rhombohedral Sc3SnS6 (R-3) by DFT-r2SCAN → phonon contribution to the Helmholtz free energy (T = 50 K) 39 meV per atom, phonon contribution to the Helmholtz free energy (T = 100 K) 36 meV per atom, phonon contribution to the Helmholtz free energy (T = 200 K) 22 meV per atom, phonon contribution to the Helmholtz free energy (T = 298 K) -3 meV per atom, phonon contribution to the Helmholtz free energy (T = 600 K) -120 meV per atom, phonon contribution to the Helmholtz free energy (T = 1000 K) -335 meV per atom
triclinic ZnSnF4 (P-1) by DFT-r2SCAN → phonon contribution to the Helmholtz free energy (T = 50 K) 40 meV per atom, phonon contribution to the Helmholtz free energy (T = 100 K) 37 meV per atom, phonon contribution to the Helmholtz free energy (T = 200 K) 20 meV per atom, phonon contribution to the Helmholtz free energy (T = 298 K) -6 meV per atom, phonon contribution to the Helmholtz free energy (T = 600 K) -127 meV per atom, phonon contribution to the Helmholtz free energy (T = 1000 K) -346 meV per atom
CaMg5S6 (C2/m) by DFT-r2SCAN → phonon contribution to the Helmholtz free energy (T = 50 K) 41 meV per atom, phonon contribution to the Helmholtz free energy (T = 100 K) 39 meV per atom, phonon contribution to the Helmholtz free energy (T = 200 K) 27 meV per atom, phonon contribution to the Helmholtz free energy (T = 298 K) 5 meV per atom, phonon contribution to the Helmholtz free energy (T = 600 K) -105 meV per atom, phonon contribution to the Helmholtz free energy (T = 1000 K) -309 meV per atom
tetragonal Ba2HfO2S2 (I4/mmm) by DFT-r2SCAN → phonon contribution to the Helmholtz free energy (T = 50 K) 39 meV per atom, phonon contribution to the Helmholtz free energy (T = 100 K) 35 meV per atom, phonon contribution to the Helmholtz free energy (T = 200 K) 18 meV per atom, phonon contribution to the Helmholtz free energy (T = 298 K) -8 meV per atom, phonon contribution to the Helmholtz free energy (T = 600 K) -132 meV per atom, phonon contribution to the Helmholtz free energy (T = 1000 K) -354 meV per atom
rhombohedral ZnMnTi2O6 (R3) by r2SCAN+U → phonon contribution to the Helmholtz free energy (T = 50 K) 67 meV per atom, phonon contribution to the Helmholtz free energy (T = 100 K) 66 meV per atom, phonon contribution to the Helmholtz free energy (T = 200 K) 58 meV per atom, phonon contribution to the Helmholtz free energy (T = 298 K) 43 meV per atom, phonon contribution to the Helmholtz free energy (T = 600 K) -40 meV per atom, phonon contribution to the Helmholtz free energy (T = 1000 K) -204 meV per atom
tetragonal CaAlGeF (P4/nmm) by DFT-r2SCAN → phonon contribution to the Helmholtz free energy (T = 50 K) 39 meV per atom, phonon contribution to the Helmholtz free energy (T = 100 K) 37 meV per atom, phonon contribution to the Helmholtz free energy (T = 200 K) 22 meV per atom, phonon contribution to the Helmholtz free energy (T = 298 K) -2 meV per atom, phonon contribution to the Helmholtz free energy (T = 600 K) -118 meV per atom, phonon contribution to the Helmholtz free energy (T = 1000 K) -331 meV per atom
ZrMo2O8 (Pmn21) by DFT-r2SCAN → phonon contribution to the Helmholtz free energy (T = 50 K) 70 meV per atom, phonon contribution to the Helmholtz free energy (T = 100 K) 68 meV per atom, phonon contribution to the Helmholtz free energy (T = 200 K) 56 meV per atom, phonon contribution to the Helmholtz free energy (T = 298 K) 36 meV per atom, phonon contribution to the Helmholtz free energy (T = 600 K) -60 meV per atom, phonon contribution to the Helmholtz free energy (T = 1000 K) -241 meV per atom
orthorhombic Pt5Al3 (Pbam) by DFT-r2SCAN → phonon contribution to the Helmholtz free energy (T = 50 K) 31 meV per atom, phonon contribution to the Helmholtz free energy (T = 100 K) 26 meV per atom, phonon contribution to the Helmholtz free energy (T = 200 K) 5 meV per atom, phonon contribution to the Helmholtz free energy (T = 298 K) -26 meV per atom, phonon contribution to the Helmholtz free energy (T = 600 K) -166 meV per atom, phonon contribution to the Helmholtz free energy (T = 1000 K) -410 meV per atom
tetragonal Li8N2Se (I41md) by DFT-r2SCAN → phonon contribution to the Helmholtz free energy (T = 50 K) 69 meV per atom, phonon contribution to the Helmholtz free energy (T = 100 K) 67 meV per atom, phonon contribution to the Helmholtz free energy (T = 200 K) 60 meV per atom, phonon contribution to the Helmholtz free energy (T = 298 K) 45 meV per atom, phonon contribution to the Helmholtz free energy (T = 600 K) -36 meV per atom, phonon contribution to the Helmholtz free energy (T = 1000 K) -199 meV per atom
popovite (Cu5O2(AsO4)2) by DFT-r2SCAN → phonon contribution to the Helmholtz free energy (T = 50 K) 67 meV per atom, phonon contribution to the Helmholtz free energy (T = 100 K) 65 meV per atom, phonon contribution to the Helmholtz free energy (T = 200 K) 55 meV per atom, phonon contribution to the Helmholtz free energy (T = 298 K) 37 meV per atom, phonon contribution to the Helmholtz free energy (T = 600 K) -54 meV per atom, phonon contribution to the Helmholtz free energy (T = 1000 K) -230 meV per atom
tetragonal Sc5GeTe4 (I4/m) by DFT-r2SCAN → phonon contribution to the Helmholtz free energy (T = 50 K) 26 meV per atom, phonon contribution to the Helmholtz free energy (T = 100 K) 21 meV per atom, phonon contribution to the Helmholtz free energy (T = 200 K) -1 meV per atom, phonon contribution to the Helmholtz free energy (T = 298 K) -34 meV per atom, phonon contribution to the Helmholtz free energy (T = 600 K) -179 meV per atom, phonon contribution to the Helmholtz free energy (T = 1000 K) -432 meV per atom
rhombohedral Ca2AgRuO6 (R3) by DFT-r2SCAN → phonon contribution to the Helmholtz free energy (T = 50 K) 58 meV per atom, phonon contribution to the Helmholtz free energy (T = 100 K) 56 meV per atom, phonon contribution to the Helmholtz free energy (T = 200 K) 46 meV per atom, phonon contribution to the Helmholtz free energy (T = 298 K) 27 meV per atom, phonon contribution to the Helmholtz free energy (T = 600 K) -67 meV per atom, phonon contribution to the Helmholtz free energy (T = 1000 K) -248 meV per atom